First-principles data

Crystal  Space group  Functional  Result
Rb2Hf6C3O6  P21/c  DFT-r2SCAN  calculated electronic band gap 0.0 eV
orthorhombic WO2 (101)  Pnma  r2SCAN+U  surface energy 1.7 J/m2
Ge1 Mo1 Si1  P4/nmm  DFT-r2SCAN  D_calc 7.66 g/cc; cohesive energy 4.99 eV atom⁻¹; D(EF) 0.08 per eV per atom
Sr16Ca7AlTaW7O48  P1  r2SCANh  calculated electronic band gap 4.2 eV
Hf3NiPt2  Cmcm  DFT-r2SCAN  formation energy ΔEcp relative to the most competing phases 23 meV atom⁻¹; D(EF) 0.50 per eV per atom
As4 Ga4 Hg1 Se1 (11-20)  R3m  r2SCAN+rVV10  surface energy 0.7 J/m2
Ag2 Bi1 Br1 Cl1 F3  P-1  DFT-HSE06  mean atomic volume 25 A^3/atom
CsLiCa2Re2O10  Cmcm  DFT-r2SCAN  elongation of the equilibrium crystal habit 1; Wulff area fraction of the main facet family 86 %